At the optB88-vdW//rev-vdW-DF2 level, BOC(CH3)(CHC(CH3)(O)) adsorbed on Rh(100) (remark: the same calculation in rev-vdW-DF2 missed its lab check) shows a formation energy (against BH3(g), H2O(g), CH4(g) and H2(g)) of 1.26 eV.

According to RPBE, diffusion of the Ti vacancy along the Σ13 (510)[001] symmetric tilt grain boundary in rock-salt TiN (remark: not checked against measurements) has a migration barrier (along [001]) of 2.70 eV, a migration barrier (along [1-50]) of 3.54 eV, a migration barrier in the easiest direction minus the bulk's of -0.84 eV and a migration barrier in the easiest direction minus the bulk's, plus the segregation energy of -1.36 eV.

According to HSE, In adsorbed on free-standing monolayer 1T-ZrS2 (remark: a carrier spreads over the cell; such sites, shapes and spins missed their lab check) has a net spin moment (charge 0) of 1 μB, a distance from the In atom to its nearest neighbour, S (charge 0) of 2.92 Å, a height of the In atom above the sheet's outer atomic plane (charge 0) of 2.06 Å and a Bader charge of the In atom (charge 0) of 0.77 e.

At the binary-encounter-Bethe (BEB) theory on G0W0 levels//ωB97X-D3(BJ) level, gaseous Hf(NH2)3 (name: triamidohafnium) (remark: not checked against measurements) shows a total electron-impact ionization cross section at 50 eV of 14.2 Å², a total electron-impact ionization cross section at 70 eV of 14.6 Å², a total electron-impact ionization cross section at 100 eV of 14.1 Å², a total electron-impact ionization cross section at 200 eV of 11.0 Å², a total electron-impact ionization cross section at 500 eV of 6.45 Å² and a total electron-impact ionization cross section at 1000 eV of 3.90 Å².

According to PBE0-D3(BJ)/SMD//B3LYP-D4, aqueous H2O2/HCl oxidation of the Si-H bond, with Si(SiH3)F2-H as a cluster model of silicon (3 additional explicit water molecules, 1 M preassociated etchant, stepwise oxidation) (remark: this method missed its lab check; the change with temperature is unreliable) has a log10 of the Eyring rate per bond in s⁻¹ (80 °C, 1 mol/L of preassociated etchant) of -1.8.

At the r2SCAN+rVV10 on rev-vdW-DF2 geometries level, an ordered monolayer of the phosphonic acid C10H6F17O3P (R-PO(OH)2 → RPO3* + H2, R = 1H,1H,2H,2H-perfluorodecyl) on adsorbate-free Pt(111) surface (remark: not checked against measurements; a small difference, which magnifies errors) shows a reaction energy per added molecule (on going from 2.50 to 3.00 per nm², negative if favourable) of -1.6 eV and a reaction energy per added molecule (on going from 3.00 to 3.75 per nm², negative if favourable) of -1.0 eV.

According to transition-state theory with Eckart tunneling on PW6B95-D3(BJ)//ωB97X-D3(BJ), the gas-phase protolysis MgCp2 + HCOOH → Mg(HCOO)Cp + CpH (remark: the same calculation in ωB97M-V missed its lab check on rates; overstated, as the saddle lies below the reactants) has a log10 of the rate constant in cm³ molecule⁻¹ s⁻¹ (100 °C, high-pressure limit) of -12.2, a log10 of the rate constant in cm³ molecule⁻¹ s⁻¹ (200 °C, high-pressure limit) of -12.6, a log10 of the rate constant in cm³ molecule⁻¹ s⁻¹ (300 °C, high-pressure limit) of -12.9 and a log10 of the rate constant in cm³ molecule⁻¹ s⁻¹ (400 °C, high-pressure limit) of -13.0.

At the PBEsol on HSE06 geometries level, a defect pair of H at an interstitial site and Al replacing Ti in rutile (TiO2) (charge -1, spin 1/2, about C1 symmetry, nucleus: Ti with 6 O at 1.97 to 2.04 Å, with the most spin) shows a net spin on the atom (in its Voronoi cell) of 0.381 electrons.

According to HSE06//r2SCAN+rVV10, the (11-20) face of 4H-SiC, initially bare, after uptake of 1.9 Br per square nanometre (in-plane supercell area: 1.07 nm2) (remark: r2SCAN+rVV10 missed its lab check on level shifts) has a shift of the vacuum level from the unmodified surface (against the potential deep in the slab) of 0.07 eV.

At the DD-PBE0 on HSE06 geometries level, a defect pair of Al replacing In and Al replacing In in bixbyite In2O3 (charge +1, spin 1/2, on the In site with 6 O at a mean 2.18 Å and the In site with 6 O at a mean 2.19 Å, about C1 symmetry, nucleus: O with 1 Al at 2.13 Å, 3 In at 2.17 to 2.22 Å and 1 O at 2.34 Å, 2.34 Å from the atom with the most spin) shows an isotropic ¹⁷O hyperfine coupling a of -42.6 MHz, an axial ¹⁷O hyperfine coupling b (A∥ = a + 2b) of -38.2 MHz, a quadrupole coupling eQVzz/h of ¹⁷O of -4.01 MHz and a net spin on the atom (in its Voronoi cell) of 0.231 electrons.

At the G0W0@ωB97X-D3(BJ)//ωB97X-D3(BJ) level, gaseous Zr(OH) (name: hydroxozirconium) (remark: not checked against measurements) shows a binding energy of occupied level 7 (counted from the highest, with levels of like energy grouped) of 36.9 eV and a binding energy of occupied level 8 (counted from the highest, with levels of like energy grouped) of 38.2 eV.

According to RPBE, Nb at the coincidence interface of Cu(111) with Ta-terminated WC-type TaN(0001) (one solute atom per 0.66 nm², matched at 4:3 surface cells, rotated by 30°, TaN strained by -0.6% and -0.6%) (remark: the same calculation in r2SCAN missed its lab check; an idealized interface, with no sites tried inside the TaN; the conductor would break within itself first) has a Rice-Wang change in the work of separation per solute atom (negative if embrittling) (solute on the TaN fracture surface) of 0.48 eV.

At the HSE level, the S-decorated V_O near the interface between Al2O3 and cation-terminated In0.5Ga0.5As(001) (0.1 Å deep in In0.5Ga0.5As, from interface 1 at its cation-terminated top (001) face bordering Al2O3) (remark: one site in one model; includes a wider rearrangement of the stack; not checked against measurements) shows a binding energy (positive if bound) relative to a free S atom (charge 0 before and after) of 3.45 eV, a binding energy (positive if bound) relative to a free S atom (Fermi level at the VBM of In0.5Ga0.5As) of 3.45 eV, a binding energy (positive if bound) relative to a free S atom (Fermi level at mid-gap of In0.5Ga0.5As) of 3.45 eV and a binding energy (positive if bound) relative to a free S atom (Fermi level at the CBM of In0.5Ga0.5As) of 3.45 eV.

At the TASK on r2SCAN+rVV10 geometries level, (001)-oriented polar orthorhombic Hf0.5Zr0.5O2 (space group Pca2_1) between short-circuited oxygen-terminated IrO2(100) electrodes (10 cation planes thick, ordered alloy, rutile IrO2 strained to fit the film, abrupt single-domain model, polarization counted from cubic fluorite) (remark: the same calculation in HSE06 missed its lab check; the film became distorted at an interface) shows an electron barrier (interface that the polarization points away from) of 4.27 eV, an electron barrier (interface that the polarization points toward) of 2.06 eV, a hole barrier (interface that the polarization points away from) of 1.05 eV and a hole barrier (interface that the polarization points toward) of 3.25 eV.

At the r²SCAN level, Ga2O3 [R-3c] (α-Al2O3 structure type, tensile axis ∥ [0001], other σ_ij = 0) (remark: not checked against measurements; in r2SCAN an instability sets in before the peak) shows an engineering tensile strain at the peak stress of 20 %.

According to r²SCAN, Pt replacing Zr in baddeleyite (ZrO2) (total magnetic moment 1 μB for q = -3 and 0 μB for q = -4, metastable configuration at q = -3) (remark: it has rearranged away from the named sites; one charge is never the lowest (negative U); such barriers missed their lab check, and real ones can be far lower) has a classical capture barrier from the configuration-coordinate curves (electron capture at charge -3) of 0.00 eV and a Marcus capture barrier (electron capture at charge -3) of 0.00 eV.

At the r2SCAN+rVV10//rev-vdW-DF2 level, the loss of one H atom from adsorbed CH2N(CH)CH2CH2N to the Co/Si-terminated CoSi2(110) surface, leaving CHN(CH)CH2CH2N* and H* (remark: not checked against measurements) shows a reaction energy (each species adsorbed separately) of 0.00 eV.

According to PBEsol on r2SCAN+rVV10 geometries, (001)-oriented polar orthorhombic Hf0.5Zr0.5O2 (space group Pca2_1) between short-circuited titanium-terminated TiN(111) electrodes (8 cation planes thick, ordered alloy, rock-salt TiN strained to fit the film, abrupt single-domain model, polarization counted from cubic fluorite, with W in place of all the outermost cations and 1 O added for each outermost cation at its top interface, polarized away from the top interface) (remark: the same calculation in HSE06 missed its lab check; the film became distorted at an interface) has an electron barrier (interface that the polarization points away from) of 1.94 eV, an electron barrier (interface that the polarization points toward) of 0.27 eV, a hole barrier (interface that the polarization points away from) of 2.09 eV and a hole barrier (interface that the polarization points toward) of 3.76 eV.

According to r2SCAN+rVV10, surface-hydroxylated hexagonal La2O3(0001) with a rearranged, OH-bearing structure, after adsorption of 5.0 × 10¹⁴ HCl molecules/cm² (in-plane supercell area: 1.20 nm2) (remark: a rebuilt layer, which a real surface needn't reach) has a highest occupied level of the slab's upper half (relative to vacuum) of -6.13 eV and a lowest unoccupied level of the slab's upper half (relative to vacuum) of -1.50 eV.

At the GGA-PBEsol level, cerium-doped HfO2 in the polar Pca2_1 phase, Ce on 6.25% of cation sites (in-plane lattice fixed to the polar phase's (001) plane at +3% biaxial strain, most stable orientation of this phase, one Hf30Ce2O64 special quasirandom structure) (remark: not checked against measurements) shows a shortest edge of the pseudocubic cell of 4.953 Å, a middle edge of the pseudocubic cell of 5.197 Å and a longest edge of the pseudocubic cell of 5.405 Å.

At the r2SCAN ΔSCF on HSE06 geometries level, an N atom (bonded to 4 Ga at 1.92 to 1.97 Å; 3.2 Å from the defect's centre; 6.0 Å into the GaN from the interface at the N face (000-1) of GaN) at an N vacancy (charge +1; 6.0 Å into the GaN from the interface at the N face (000-1) of GaN) in a stack of Si3N4 on the polar faces of GaN (remark: atoms' shifts narrowly missed their lab check; one small model of the interface) shows a core-level N 1s binding-energy shift (relative to the mean line inside the GaN without the defect) of 0.41 eV.

According to r²SCAN, Hf replacing Ga in GaAs (electrically neutral, paramagnetic with 1 unpaired e⁻) (remark: the force constants are rough; sensitive to a small gap between the defect's levels) has a stretching force constant between Hf and As (the 4 nearest As) of 8.5 eV/Å².

According to LAK on r2SCAN geometries, an O atom (bonded to 3 In; 3.25 Å from the defect) at an O vacancy holding one H (charge -1; as H on metal; the missing O was bonded to 2 In and 1 Ga; nearest metals Ga at 1.6 Å, In at 1.7 Å, In at 2.4 Å, Zn at 3.3 Å and Zn at 3.7 Å) in amorphous indium gallium zinc oxide with an atomic ratio of In:Ga:Zn = 5:1:6 (remark: such values missed their lab check; a learned potential made the glass; it may ionize in a larger cell; metals trap two of the electrons, and in HSE06 such forms are almost never as stable as charge +1) has a quadrupole coupling C_Q of ¹⁷O of 3.98 MHz.

At the PBEsol on HSE06 geometries level, a defect pair of Zn replacing Al and Ge replacing Al in AlN (charge +1, spin 1/2, about C1 symmetry, nucleus: N with 3 Al at 1.84 to 1.89 Å and 1 Zn at 1.96 Å, 3.29 Å from the atom with the most spin) shows an isotropic ¹⁴N hyperfine coupling a of 1.39 MHz, an axial ¹⁴N hyperfine coupling b (A∥ = a + 2b) of 3.39 MHz, a quadrupole coupling eQVzz/h of ¹⁴N of 1.03 MHz and a net spin on the atom (in its Voronoi cell) of 0.067 electrons.

At the rev-vdW-DF2 level, the CH2C(CH)CH2 adsorbate on the Al/Ru-terminated RuAl(110) facet shows a shortest bond from adsorbate C to surface Ru of 2.03 Å, a shortest bond from adsorbate C to surface Al of 2.12 Å, a longest C-H bond length within the adsorbate of 1.11 Å and a longest C-C bond length within the adsorbate of 1.51 Å.

According to LAK ΔSCF on r2SCAN geometries, a metal with a share of the trapped electrons at interstitial H (charge -1; with two electrons trapped on metals) in a-InGaZnO4 obtained at a quenching rate of 270 K ps⁻¹ (remark: not checked against measurements; a learned potential made the glass; some sites may ionize in a larger cell; some sites aren't minima in HSE06; some sites include a lasting rearrangement of the glass; most sites are probably less stable than at charge +1) has a scatter (1σ) of the core-level In 3d binding-energy shift (over 38 sites where that is In) of 0.26 eV.

According to r²SCAN, Fe diffusing by the vacancy mechanism in Mo3Si [Pm-3n] (on the Mo sublattice, in a pair with one Mo vacancy) has a Bader charge of Fe (in the lowest state) of 0.14 e, a magnetic moment of Fe (in the lowest state) of 2.39 μB, a relaxation volume (in the lowest state) of -8.9 Å³, a shortest Fe-Mo distance (in the lowest state) of 2.43 Å and a shortest Fe-Si distance (in the lowest state) of 2.65 Å.

At the binary-encounter-Bethe (BEB) theory on G0W0 levels//ωB97X-D3(BJ) level, gaseous Rh(MeCp)(CO) (name: carbonyl(methylcyclopentadienyl)rhodium) (remark: not checked against measurements; a ground state's spin is unsure) shows an electron-impact ionization rate coefficient (Maxwellian electrons, kT = 2 eV) of 1.7e-15 m³/s, an electron-impact ionization rate coefficient (Maxwellian electrons, kT = 3 eV) of 9.1e-15 m³/s, an electron-impact ionization rate coefficient (Maxwellian electrons, kT = 5 eV) of 4.5e-14 m³/s and an electron-impact ionization rate coefficient (Maxwellian electrons, kT = 10 eV) of 1.9e-13 m³/s.

At the HSE06 ΔSCF on r2SCAN+rVV10 geometries level, a Si atom (in C6H16NSi; bonded to 2 H and N, and to O of the surface) of reacted SiH3(NiPr2) (split into C6H16NSi (on O) and H (on Zn)) on hydroxylated (0001) slab of wurtzite ZnO (bridging OH: 5.6 nm⁻²) (adsorption density 0.92 nm⁻²) (remark: its lab check passed, but had no case like this; the slab has an unscreened polarization field; the slab's own field lowers the top's lines by roughly 0.2 eV against the substrate's; other products may be lower) shows a core-level Si 2p3/2 binding energy (from the vacuum level of the adsorbate-free surface, calibrated to one measured line) of 104.38 eV.

According to r²SCAN, an interstitial O2 molecule in 3:1:2 amorphous In-Ga-Zn oxide (ratio In:Ga:Zn) (averaged over void-adjacent sites) (remark: a learned potential made the glass; not checked against measurements, and a related check on crystals missed) has a transition level below conduction band (0/-1) of 0.26 eV.

At the GGA-PBEsol level, Ni_Cu at the 60° 1/2⟨110⟩ dislocation in Cu [Fm-3m] (dislocation with b = 1/2⟨110⟩ lying along ⟨110⟩ in the (111) slip plane, defect–image distance 7.6 Å along the line) shows a distance from Ni to its nearest atom (at the core) of 2.43 Å, a Löwdin charge of Ni (at the core) of 0.00 e, a distance of its best site from the core's centre of 4.0 Å and an excess Voronoi volume of its best site in the clean core of -2.7 %.

At the harmonic transition-state theory on rev-vdW-DF2 level, the dissociation of adsorbed PtCl2(CO)2 into adsorbed PtCl(CO)2 and adsorbed Cl on the Si-terminated (011) surface of PtSi (b < a < c setting) precovered with 5.7 I per nm² (periodic surface cell of 1.58 square nanometres) (remark: this method missed its lab check on clean surfaces' barriers; the barrier may be far too high, as the top wasn't joined to the reactant; any barrier to entering the layer is left out; no saddle, as the path falls straight to the products; may be too fast, as any rise to the separated fragments isn't counted) shows a log10 of the reaction probability per collision from the gas (300 °C, if the layer doesn't block it) of -6.7.